{"formula": "tungstenite (WS2)", "sg": "No. 194", "xc": "r2SCAN+rVV10, quasi-harmonic to first order", "average linear CTE at 300 K (r2SCAN) [10⁻⁶/K]": 6.9, "r²SCAN mean coefficient of linear thermal expansion (CLTE) between 300 and 1000 K [10⁻⁶/K]": 7.5, "r2SCAN Grüneisen parameter γ at 300 K": 0.43, "constant-volume thermal pressure coefficient at 300 K from the r2SCAN functional [MPa/K]": 0.82, "axial thermal expansivity along a at T = 300 K from r²SCAN [10⁻⁶/K]": 5.6, "linear thermal expansion coefficient along the b axis at 300 K (r2SCAN) [10⁻⁶/K]": 5.6}
{"formula": "BeLaB3O7", "sg": "No. 7", "xc": "r2SCAN, quasi-harmonic to first order", "average linear CTE at 300 K (r2SCAN) [10⁻⁶/K]": 7.0, "r²SCAN mean coefficient of linear thermal expansion (CLTE) between 300 and 1000 K [10⁻⁶/K]": 9.1, "r2SCAN Grüneisen parameter γ at 300 K": 1.39, "constant-volume thermal pressure coefficient at 300 K from the r2SCAN functional [MPa/K]": 3.57}
{"formula": "Cu2Lu2O5", "sg": "No. 33", "xc": "r2SCAN, quasi-harmonic to first order", "average linear CTE at 300 K (r2SCAN) [10⁻⁶/K]": 5.1, "r²SCAN mean coefficient of linear thermal expansion (CLTE) between 300 and 1000 K [10⁻⁶/K]": 6.3, "r2SCAN Grüneisen parameter γ at 300 K": 0.79, "constant-volume thermal pressure coefficient at 300 K from the r2SCAN functional [MPa/K]": 2.12}
{"formula": "MgS", "sg": "No. 216", "expt.": "MgS (cubic, Fm-3m): linear thermal expansion coefficient 14.6 10⁻⁶/K", "xc": "r2SCAN, quasi-harmonic to first order", "average linear CTE at 300 K (r2SCAN) [10⁻⁶/K]": 5.5, "r²SCAN mean coefficient of linear thermal expansion (CLTE) between 300 and 1000 K [10⁻⁶/K]": 6.7, "r2SCAN Grüneisen parameter γ at 300 K": 0.61, "constant-volume thermal pressure coefficient at 300 K from the r2SCAN functional [MPa/K]": 0.98}
{"formula": "zincblende MgO", "expt.": "MgO (Fm-3m): linear thermal expansion coefficient 13 10⁻⁶/K (ceramic, 298 to 973 K); MgO (phase not stated): Grüneisen parameter 1.54 (thermal Grüneisen parameter)", "xc": "r2SCAN, quasi-harmonic to first order", "average linear CTE at 300 K (r2SCAN) [10⁻⁶/K]": 5.3, "r²SCAN mean coefficient of linear thermal expansion (CLTE) between 300 and 1000 K [10⁻⁶/K]": 7.5, "r2SCAN Grüneisen parameter γ at 300 K": 0.78, "constant-volume thermal pressure coefficient at 300 K from the r2SCAN functional [MPa/K]": 1.95}
{"formula": "sodalite-type Al6Ca4O13", "xc": "r2SCAN, quasi-harmonic to first order", "average linear CTE at 300 K (r2SCAN) [10⁻⁶/K]": 1.5, "r²SCAN mean coefficient of linear thermal expansion (CLTE) between 300 and 1000 K [10⁻⁶/K]": 3.1, "r2SCAN Grüneisen parameter γ at 300 K": 0.23, "constant-volume thermal pressure coefficient at 300 K from the r2SCAN functional [MPa/K]": 0.45}
{"formula": "Al2NiSr", "sg": "No. 63", "xc": "r2SCAN, quasi-harmonic to first order", "average linear CTE at 300 K (r2SCAN) [10⁻⁶/K]": 13.1, "r²SCAN mean coefficient of linear thermal expansion (CLTE) between 300 and 1000 K [10⁻⁶/K]": 13.9, "r2SCAN Grüneisen parameter γ at 300 K": 1.20, "constant-volume thermal pressure coefficient at 300 K from the r2SCAN functional [MPa/K]": 2.21}
{"formula": "Li4NiGa2", "sg": "R-3m", "xc": "r2SCAN, quasi-harmonic to first order", "average linear CTE at 300 K (r2SCAN) [10⁻⁶/K]": 30.0, "r2SCAN Grüneisen parameter γ at 300 K": 1.31, "constant-volume thermal pressure coefficient at 300 K from the r2SCAN functional [MPa/K]": 3.42}
{"formula": "Au3Dy3Sb4", "sg": "No. 220", "xc": "r2SCAN, quasi-harmonic to first order", "average linear CTE at 300 K (r2SCAN) [10⁻⁶/K]": 13.5, "r²SCAN mean coefficient of linear thermal expansion (CLTE) between 300 and 1000 K [10⁻⁶/K]": 13.7, "r2SCAN Grüneisen parameter γ at 300 K": 2.11, "constant-volume thermal pressure coefficient at 300 K from the r2SCAN functional [MPa/K]": 3.54}
{"formula": "Sr2SiO4", "sg": "Pnma", "xc": "r2SCAN, quasi-harmonic to first order", "average linear CTE at 300 K (r2SCAN) [10⁻⁶/K]": 7.3, "r²SCAN mean coefficient of linear thermal expansion (CLTE) between 300 and 1000 K [10⁻⁶/K]": 8.5, "r2SCAN Grüneisen parameter γ at 300 K": 0.90, "constant-volume thermal pressure coefficient at 300 K from the r2SCAN functional [MPa/K]": 1.72, "axial thermal expansivity along a at T = 300 K from r²SCAN [10⁻⁶/K]": 5.6, "linear thermal expansion coefficient along the b axis at 300 K (r2SCAN) [10⁻⁶/K]": 3.0}
{"formula": "TaNbNi6", "sg": "P4/mmm", "xc": "r2SCAN, quasi-harmonic to first order", "average linear CTE at 300 K (r2SCAN) [10⁻⁶/K]": 9.0, "r²SCAN mean coefficient of linear thermal expansion (CLTE) between 300 and 1000 K [10⁻⁶/K]": 9.5, "r2SCAN Grüneisen parameter γ at 300 K": 1.93, "constant-volume thermal pressure coefficient at 300 K from the r2SCAN functional [MPa/K]": 6.23}
{"formula": "Zn6Mn5Ge3N14", "sg": "P3", "xc": "r2SCAN, quasi-harmonic to first order", "average linear CTE at 300 K (r2SCAN) [10⁻⁶/K]": 5.7, "r²SCAN mean coefficient of linear thermal expansion (CLTE) between 300 and 1000 K [10⁻⁶/K]": 7.3, "r2SCAN Grüneisen parameter γ at 300 K": 0.99, "constant-volume thermal pressure coefficient at 300 K from the r2SCAN functional [MPa/K]": 2.74}